Computed values

beta-Si3N4 [P63/m], C on Si's site next to C on Si's site, charge -2 by r2SCAN -> QTAIM charge of a single N atom 1.2 Å away from the defect centre -1.46 e, mean QTAIM charge q(N) of 4 atoms 1.9 Å from the centre of the defect -1.88 e, QTAIM charge of a single Si atom 2.5 Å away from the defect centre 3.06 e, QTAIM charge of a single N atom 2.8 Å away from the defect centre -2.32 e, mean QTAIM charge q(Si) of 2 atoms 2.9 Å from the centre of the defect 3.08 e, QTAIM charge of a single Si atom 3.0 Å away from the defect centre 3.06 e